Simulation summary

When the reaction P-O + HCl → P-Cl + H-O of one molecule with one P-O bond in P2O5-SiO2 glass with an atomic ratio Si:P of 8:1 (model composition Si32P4O74) (at one 1.57 Å bond picked as typical, with the attacked P bonded to 4 O, and the leaving O to 1 P and 1 Si at an angle of 122° to the bond, with the molecule beside it, before it reacts) is calculated with r2SCAN+rVV10 (remark: the glass is a bond-switching model), the distance of the departing oxygen atom from the attacked phosphorus atom is 1.57 angstrom, the separation between the P under attack and the incoming molecule's Cl is 3.80 angstrom, the Cl–H distance (Cl from the molecule, H the transferred atom) is 1.29 angstrom and the d(O_leaving–H_transferred) is 4.38 angstrom.